First-principles data

Task: estimate the WC result for ordered Sn0.25Si0.75O2 (Immm, #71).
Answer: reciprocal of the direction-averaged inverse hole effective mass 1.358 mₑ